Computed values

Compound  Symmetry  Functional  Remark  Net magnetic moment [μB per atom]
vanadium oxide (V3O4)  P2/c  r²SCAN  -  0.00
Sr-W compound SrW3  Cmcm  r²SCAN  the magnetic order is undecided  0.00
HfTaW2  P3m1  r²SCAN  -  0.00
ZnFeO(PO4)  C2/c  r²SCAN+U  -  0.00